Simulation summary

Crystal & Case & Functional & Distance from central Bi to ligand F [Å] & ∠F–Bi–F [°] \\
\hline
gaseous BiF2⁺ & singlet, cation of: bismuth difluoride & ωB97X-D3(BJ) & 1.934 & 95 \\